| Crystal | Symmetry | System | Functional | Remark | Energy of formation [eV/atom] |
|---|---|---|---|---|---|
| orthorhombic palladium disulfide | - | isolated sheet, 1-layer | r²SCAN | doubtful: it includes the strain energy of another functional's geometry | -0.32 |
| Ga6AlBP4Sb4 | Cm | - | SOGGA11 | doubtful: it includes the strain energy of another functional's geometry | -0.09 |
| LiZrRhSn | F-43m | - | LDA | doubtful: it includes the strain energy of another functional's geometry | -0.82 |
| Ce2InGe2 | P4/mbm | - | MACE-MPA-0 (machine-learned potential) | - | -0.65 |
| Sr2HgAsSb | Cmc21 | - | GGA-PBEsol | - | -0.88 |
| SrAg4Ge2 | Cmmm | - | PET-OMat-S (machine-learned potential) | - | -0.23 |
| Mg2Pt4Pd2B | I4/mmm | - | r2SCAN+rVV10 | - | -0.67 |
| RbMgBi | P4/nmm | - | WC | doubtful: it includes the strain energy of another functional's geometry | -0.50 |
| Sc4PAsSb2 | Imma | - | GGA-PBEsol | - | -1.18 |
| CaPtO3 | P6322 | - | LDA | - | -1.92 |
| Rh4Ag5 | I4/mmm | - | r2SCAN+rVV10 | doubtful: it includes the strain energy of another functional's geometry | 0.28 |
| Os2SiGe | P21 | - | WC | doubtful: it includes the strain energy of another functional's geometry | -0.14 |
| CeRuSn | C2/m | - | r²SCAN | - | -0.70 |
| CsGaP | Immm | - | GGA-PBEsol | - | -0.36 |
| Mg3ZrTa2Zn3Sn3 | P-1 | - | HSE | - | -0.03 |
| Ba2NiCu | R3m | - | SOGGA | doubtful: it includes the strain energy of another functional's geometry | 0.04 |
| Ti2Co6B | Fm-3m | - | GGA-PBEsol | - | -0.43 |
| Pd3B2 | R-3c | - | MS-B86bl | - | -0.18 |
| VCo3Se4 | P-43m | - | LDA | doubtful: it includes the strain energy of another functional's geometry | -0.37 |
| MgSc3Pd2 | P4/mmm | - | MACE-MPA-0 (machine-learned potential) | - | -0.61 |
| Ti2PtSiGe | Pmc21 | - | GGA-PBEsol | - | -0.85 |
| ScBiS2 | C2/c | - | r2SCAN-L | - | -1.40 |
| BeCd4Se4S | I-4 | - | PET-OMAD-S+D3(BJ) (machine-learned potential) | - | -0.57 |
| Mg5ZnGe3O12 | P1 | - | SevenNet-l3i5 (machine-learned potential) | - | -2.19 |